Calculated properties

Compound, Symmetry, Theory, Debye temperature from elastic constants [K]
vanadium chromium aluminum boride (VCr₂AlB₄), "Pmmm, no. 47", PBEsol, 995.8
MgCu₂SiSe₄, "I-42m, no. 121", r2SCAN, 281.4
Cs2H2Te, C2/c, HSE06, 77.27
MgAt₂, "I-42d, no. 122", PBEsol, 80.18
Ti₃NbSiC₂, "Cmcm, no. 63", PBEsol, 670.8
magnesium silver chloride (MgAgCl₃), "P2₁/m, no. 11", PET-OMAD-S (machine-learned potential), 184.4
Cu₂SiTe₃, "Imm2, no. 44", PBEsol, 239.6
lanthanum dicarbide, "C2/c, no. 15", r2SCAN, 344.0